At the r2SCAN on r2SCAN+rVV10 geometries level, reacted atomic O (turned into OH (with H from the slab, on Ru)) on Ru(0001) with 1 ML of H in fcc sites (coverage 0.99 per nm²) (remark: other products may be lower) shows a work function with the adsorbate of 4.53 eV. According to r2SCAN on r2SCAN+rVV10 geometries, intact adsorbed MgCp2 on Mo(110) surface with a 1/2 ML (2×1) oxygen overlayer in threefold sites (coverage 0.89 per nm²) (remark: partly dissociated, with a bond stretched by over 18%) has a work function with the adsorbate of 4.41 eV. According to r2SCAN on r2SCAN+rVV10 geometries, reacted thiophene (rearranged) on adsorbate-free Rh(111) (coverage 1.01 per nm²) (remark: other products may be lower) has a work function with the adsorbate of 4.42 eV. According to r2SCAN on r2SCAN+rVV10 geometries, intact adsorbed HfCp(NMe2)3 on bare W(110) (coverage 0.88 per nm²) has a work function with the adsorbate of 3.09 eV. According to r2SCAN on r2SCAN+rVV10 geometries, intact adsorbed AsH3 on bare RuAl(110) (coverage 1.00 per nm²) (remark: at best metastable, as a reacted form is lower) has a work function with the adsorbate of 4.28 eV. At the r2SCAN on r2SCAN+rVV10 geometries level, intact adsorbed H2S on adsorbate-free Ir(111) (coverage 0.98 per nm²) (remark: at best metastable, as a reacted form is lower) shows a work function with the adsorbate of 4.78 eV. At the r2SCAN on r2SCAN+rVV10 geometries level, reacted ClF3 (split into Cl (on Al and Ni) and 3 × F (on Al)) on clean NiAl(110) surface (coverage 1.08 per nm²) (remark: other products may be lower) shows a work function with the adsorbate of 5.88 eV. According to r2SCAN on r2SCAN+rVV10 geometries, reacted WCl5 (split into Cl2W (on Co and Si), 2 × Cl (on Si) and Cl (on Co and Si)) on uncovered (111) face of CoSi₂ with a terminal silicon–cobalt–silicon trilayer (coverage 0.91 per nm²) (remark: other products may be lower) has a work function with the adsorbate of 5.45 eV. At the r2SCAN on r2SCAN+rVV10 geometries level, the adsorbed product of the step Ti(NMe2)4 → Ti(NMe2)3* + NMe2* on adsorbate-free Cu(111) (coverage 1.14 per nm²) (remark: the product may have lower forms) shows a work function with the adsorbate of 3.28 eV. According to r2SCAN on r2SCAN+rVV10 geometries, adsorbed atomic H on TiN(111) with a mixed O/OH termination (O:OH = 2:1) filling all sites of the next N layer (coverage 1.08 per nm²) (remark: an idealized termination; at best metastable, as a reacted form is lower) has a work function with the adsorbate of 2.96 eV. At the r2SCAN on r2SCAN+rVV10 geometries level, intact adsorbed CoCp(CO)2 on pristine NiSi(010) in the Pnma setting with b as the smallest lattice parameter (coverage 0.89 per nm²) (remark: the thin slab distorts; the surface is metastable, as it has a lower form; partly dissociated, with a bond stretched by over 18%; a bond of the surface opens) shows a work function with the adsorbate of 4.53 eV.